According to HSE06, a substitutional silicon impurity at the yttrium site adjacent to a substitutional zirconium impurity at the yttrium site in cubic Y2O3 (charge +1, spin 1/2, on the Y site with 6 O at a mean 2.28 Å and the Y site with 6 O at a mean 2.28 Å, about C1 symmetry, nucleus: O with 4 Y at 2.24 to 2.31 Å, 4.25 Å from the atom with the most spin) (remark: this charge is never the stable one) has an a_iso(¹⁷O) of -11.0 MHz, a ¹⁷O dipolar hyperfine coupling T (A∥ = a_iso + 2T) of -2.30 MHz, a nuclear quadrupole coupling constant of ¹⁷O of -0.95 MHz, an electric field gradient asymmetry parameter of 0.19, an atomic spin population (Voronoi partitioning) of 0.042 electrons and a net s-electron spin within the atom's projector augmented-wave sphere of 0.001 electrons.
According to r²SCAN+rVV10, a Si dangling bond back-bonded to three O atoms near the interface of SiO2 on Si0.75Ge0.25(001) strained to Si (3.6 Å into the amorphous SiO2 from interface 2, total charge 0, reaction: Si• + NH3 → Si-NH2 + H) (remark: one path at one site in one model; the bonds that change differ from those named; an end point may not be fully relaxed; the products have a lower arrangement; not checked against measurements) has an E_a,rev of 0.09 eV.
At the r²SCAN-D4/SMD//B3LYP-D4 level, H3O⁺-mediated Zr–O bond hydrolysis in Zr(OH)3–OZr(OH)3 (ZrO2 cluster model) in aqueous solution (6 further explicit waters, etchant at 1 mol/L, hydrolysis) (remark: this method missed its lab check; the metal has fewer neighbors than in many solids, so may react far more easily than its film; the metal may hold too few waters; ωB97M-V's barriers on metals are below measured ones; forms with a further bridge, which can be much lower, were left out) shows a maximum Gibbs energy rise from the reactants or any minimum to a later transition state at 25 °C of 59.5 kJ/mol and a log10 of the Eyring rate constant per bond (s⁻¹) at 25 °C and 1 M etchant of 2.4.
According to r2SCAN, Y on Al's site in ScAl (Pm-3m) (remark: not checked against measurements) has a dissolution energy of Y with elemental bulk Y and Al as reference states of 1.73 eV.
At the TASK level, an N dangling bond (backed by three Ga) with S in place of the N near the interface of SiO2 on the polar faces of GaN (1.1 Å into the GaN from interface 2, the N face, (000-1), of GaN against SiO2) (remark: one site in one model; a metastable level in HSE06; the defect moves or rebonds away from this site; the same calculation in HSE06 missed its lab check) shows an E_t − E_v (+2/+1), GaN of 0.79 eV.
At the optB88-vdW//rev-vdW-DF2 level, the Hf(NH)I* fragmentation step giving HfI* + NH* on a HfN(100) slab with an Hf/N mixed termination (remark: this method puts whole depositions too far uphill) shows a reaction energy relative to isolated adsorbed species, without coadsorbate interactions of 2.28 eV.
At the r2SCAN level, a periodically ordered alloy containing 1 Sc_Ru per 16 Ru lattice sites in Ru (P63/mmc, No. 194) (neutral Ru15Sc cell of symmetry P-6m2, in tension along [0001], other stresses relaxed) (remark: run without spin, though a magnetic state lies lower at the highest stress) shows a volume change at 15% tensile strain of 8.7 % and a volume change at 17.5% tensile strain of 10.1 %.
According to HSE06-D3(BJ)//r²SCAN+rVV10, the reaction O-H* + Al(NMe2)3 → O-Al(NMe2)2* + HNMe2 (first ligand exchange) on α-cristobalite SiO2(101) at a hydroxyl coverage of 4.9 nm⁻² (one OH per silanol Si) (1.63 nm² cell) has a calculated E_gap (thin slab, incl. surface states, before reaction) of 7.75 eV, a highest occupied orbital energy E_HOMO of the unreacted slab (vacuum level at zero) of -9.20 eV, a slab LUMO energy relative to vacuum before the reaction step of -1.44 eV, a calculated thin-slab E_g including surface states after reaction and desorption of any gaseous byproduct of 4.92 eV, a vacuum-referenced highest occupied level of the reacted slab once any volatile product has desorbed of -5.90 eV and a lowest unoccupied energy level of the product slab with respect to vacuum, without any gaseous by-product of -0.97 eV.
At the RPBE on rescaled r²SCAN geometries level, a freestanding [111]-oriented nanowire, 0.63 nm in diameter, of Nb3Al (Pm-3n, No. 223) (16 atoms per repeat, as Al4Nb12) (remark: this method missed its lab check on elements' work functions; partly reconstructed from the ideal cut; counted from a Fermi level inside its gap) shows a work function of 3.49 eV.
At the HSE06 level, a substitutional silver impurity at the silicon site in beta-Si3N4 (P63/m, No. 176) (charge 0, spin 3/2, about Cs symmetry, nucleus: Si with 4 N at 1.72 to 1.73 Å, 1.73 Å from the atom with the most spin, the lower in axial coupling's size of 2 such) shows an atomic spin population (Voronoi partitioning) of 0.003 electrons, a net s-electron spin within the atom's projector augmented-wave sphere of -0.003 electrons, a l = 1 component of the spin population in the atom's PAW sphere of -0.005 electrons and a d-orbital spin population in the atom's PAW sphere of 0.006 electrons.
According to r²SCAN-D4/SMD//B3LYP-D4, the aqueous cleavage of the Hf-N bond of HfF3-NH2 (a cluster model of the oxidised surface of a nitride of Hf) by OH⁻ (3 further explicit waters, etchant at 1 mol/L, hydrolysis) (remark: this method missed its lab check; the change with temperature is unreliable; the metal has fewer neighbors than in many solids, so may react far more easily than its film; the metal may hold too few waters; ωB97M-V's barriers on metals are below measured ones) has a log10 of the Eyring rate constant per bond (s⁻¹) at 80 °C and 1 M etchant of 5.6.
At the r2SCAN level, a Ga atom (bonded to 5 O; 3.13 Å from the defect) at interstitial H (charge -1; as H on metal; nearest metals In at 1.8 Å, In at 1.9 Å, In at 2.8 Å, Ga at 3.1 Å and In at 3.5 Å) in amorphous phase of In-Ga-Zn-O with 5:1:6 cation stoichiometry (remark: not checked against measurements; a learned potential made the glass; usually not the lowest form at this charge; includes a lasting rearrangement of the glass; without the cell's charged background, about 0.2 eV higher per unit of positive charge; with the core hole its sign may differ) shows an initial-state chemical shift of the Ga 1s binding energy from its mean in the defect-free film of -0.42 eV and a defect-induced initial-state shift in the Ga 1s binding energy of the same atom of -0.45 eV.